formula & case & functional & remark & result \\
\hline
gaseous OsH3 & name: osmium trihydride & ωB97M-V//ωB97X-D3(BJ) & - & Os 5d share of the orbital emptied by vertical ionization 100 %; root-mean-square radius of the orbital emptied by vertical ionization 1.1 Å \\
gaseous OsBr4 & name: osmium tetrabromide & ωB97M-V//ωB97X-D3(BJ) & a ground state's spin is unsure & Os 5d share of the orbital emptied by vertical ionization 58 %; Br 4p share of the orbital emptied by vertical ionization 42 %; root-mean-square radius of the orbital emptied by vertical ionization 1.9 Å \\
gaseous OsF6 & name: osmium hexafluoride & ωB97M-V//ωB97X-D3(BJ) & - & Os 5d share of the orbital emptied by vertical ionization 52 %; F 2p share of the orbital emptied by vertical ionization 45 %; root-mean-square radius of the orbital emptied by vertical ionization 1.4 Å \\
gaseous OsI3 & name: osmium triiodide & ωB97M-V//ωB97X-D3(BJ) & - & Os 5d share of the orbital emptied by vertical ionization 85 %; Os 6s share of the orbital emptied by vertical ionization 13 %; root-mean-square radius of the orbital emptied by vertical ionization 1.2 Å \\